With rev-vdW-DF2, we obtain for CH3I adsorbed on Mo/Si-terminated tetragonal MoSi2(110) a closest I(ads)–Mo(surf) contact of 2.83 Å, a r(C–H) within the adsorbate of 1.09 Å and a r(C–I) within the adsorbate of 2.18 Å.